DFT results

With DFT-HSE06, we obtain for BiIn2Au2(100) surface [Cmc2_1] (8.6 Å film) a calculated band-gap energy of 0.00 eV.
With HISS, we obtain for orthorhombic TaLaO4 a calculated width of the largest electronic gap close to EF of 5.821 eV and a calculated HOMO-LUMO energy gap ΔEHL of 5.821 eV.